Simulation summary

[DFT (PBEsol)] HfSnSi2O8 in Cmmm, no. 65: mean electron effective mass = 0.38 electron masses
[rVV10] CaNaSCl in R3m: mean electron effective mass = 0.37 electron masses
[DFT (PBEsol)] ordered Cs0.75Rb1.25Te in Pm, no. 6: mean electron effective mass = 0.25 electron masses
[PBEsol+D3(BJ)] ordered InP0.8Sb0.2 in I-4, no. 82: mean electron effective mass = 0.04 electron masses
[r2SCAN meta-GGA] KHgBiBr3Cl3 in P1: mean electron effective mass = 0.84 electron masses
[r²SCAN+SOC] Mg2Sr3BaSb2As2 in Cm, no. 8 (remark: doubtful): mean electron effective mass = 0.38 electron masses
[DFT (PBEsol)] TaCs2SI5 in I4mm, no. 107 (remark: doubtful): mean electron effective mass = 0.74 electron masses
[DFT (PBEsol)] In2BiCsBr6 in R3, no. 146: mean electron effective mass = 0.89 electron masses
[mBEEF] Ti2SnS6 in P-3m1: mean electron effective mass = 0.86 electron masses
[r2SCAN meta-GGA] Pb2SrCs2Se2S2 in C2/m, no. 12 (remark: doubtful): mean electron effective mass = 0.43 electron masses
[DFT-LDA] Ba2MgO2Cl2 in C2/m: mean electron effective mass = 0.37 electron masses
[HISS] Bi2Li2Rb3K in Pm, no. 6: mean electron effective mass = 0.15 electron masses